First-principles data

transition-state theory on r2SCAN+rVV10 gives the reaction O-H* + HfCpCl3 → O-Hf(C5H5)Cl2* + HCl (HfCpCl3 = trichloro(cyclopentadienyl)hafnium) at a full inhibitor layer of acetylacetone (enol) (bound by Hacac + OH* → C5H7O2* + H2O; 3.3 per nm²), less one molecule per cell, on amorphous HfO2 with 6.7 OH/nm² (at a gas pressure of 10 Pa, in a 1.19 nm² simulation cell) (remark: not checked against measurements; from a constrained structure, not a true saddle; one patch of a glass that a learned potential made; the inhibitors move aside, over an unknown barrier; the true top may be higher; with estimated vibrations) a Arrhenius activation energy of the reaction from the adsorbed state (250 °C) of 0.72 eV, a log10 of the prefactor of the reaction from the adsorbed state in s⁻¹ (250 °C) of 11.1, a log10 of the rate constant of the reaction from the adsorbed state in s⁻¹ (250 °C) of 4.1 and a log10 of the reaction probability per collision (250 °C) of -9.9. transition-state theory on optB88-vdW//r2SCAN+rVV10 predicts that the reaction [C6H6N]* + WF6 → F* + [C6H6N]WF5* at a full inhibitor layer of aniline (bound by aniline → C6H6N* + ½ H2; 2.7 per nm²) on bare (110) face of tungsten (at a gas pressure of 10 Pa, in a 1.48 nm² simulation cell) (remark: not checked against measurements; from a constrained structure, not a true saddle; the adsorbed precursor is ionized, so this holds only at about one per cell; with estimated vibrations) has a Arrhenius activation energy of the reaction from the adsorbed state (400 °C) of 1.25 eV, a log10 of the rate constant of the reaction from the adsorbed state in s⁻¹ (400 °C) of 2.8 and a log10 of the forward rate per site in s⁻¹, ignoring the reverse reaction (400 °C) of -0.6. transition-state theory on ωB97M-V//r2SCAN+rVV10 gives the reaction O-H* + Ru(tmm)(CO)3 → O-Ru(CO)3(tmm·H)* (Ru(tmm)(CO)3 = tricarbonyl(trimethylenemethane)ruthenium) at a full inhibitor layer of (3-aminopropyl)triethoxysilane (bound by APTES + H* → SiC7H18NO2* + C2H6O; 0.7 per nm²) on methylated a-SiO2 slab modeling SiOCH, bearing 2.8 Si-CH3 groups and 1.4 OH groups per nm² (at a gas pressure of 10 Pa, in a 1.45 nm² simulation cell) (remark: not checked against measurements; one patch of a glass that a learned potential made; the slab may have a lower form; with estimated vibrations) a Arrhenius activation energy of the reaction from the adsorbed state (250 °C) of 1.76 eV, a log10 of the rate constant of the reaction from the adsorbed state in s⁻¹ (250 °C) of -3.9, a log10 of the reverse rate constant in s⁻¹ (250 °C) of 1.0 and a log10 of the forward rate per site in s⁻¹, ignoring the reverse reaction (250 °C) of -11.4. transition-state theory on rev-vdW-DF2//r2SCAN+rVV10 predicts that the reaction NiCp2 → Ni(C5H5)* + C5H5* (NiCp2 = bis(cyclopentadienyl)nickel) on clean TiN(100) surface (at a gas pressure of 10 Pa, in a 1.16 nm² simulation cell) (remark: this method missed its lab check on sticking probabilities; from a constrained structure, not a true saddle; the adsorbed molecule has a nearly broken bond; with estimated vibrations) has a Arrhenius activation energy of the reaction from the adsorbed state (250 °C) of 0.50 eV and a log10 of the rate constant of the reaction from the adsorbed state in s⁻¹ (250 °C) of 8.3. transition-state theory on r2SCAN+rVV10 predicts that the reaction [C4H3S]* + Ru(tmm)(CO)3 → [C4H3S]Ru(tmm)(CO)2* + CO (Ru(tmm)(CO)3 = tricarbonyl(trimethylenemethane)ruthenium) at a full inhibitor layer of thiophene (bound by thiophene → C4H3S* + ½ H2; 4.7 per nm²), less one molecule per cell, on bare Cu(111) (1.48 nm² cell, gas at 10 Pa) (remark: not checked against measurements; an unconfirmed saddle; with estimated vibrations) has a Arrhenius activation energy of the reaction from the adsorbed state (250 °C) of 1.87 eV, a log10 of the prefactor of the reaction from the adsorbed state in s⁻¹ (250 °C) of 12.6, a log10 of the rate constant of the reaction from the adsorbed state in s⁻¹ (250 °C) of -5.4, a log10 of the reverse rate constant in s⁻¹ (250 °C) of 7.2 and a log10 of the reaction probability per collision (250 °C) of -18.8.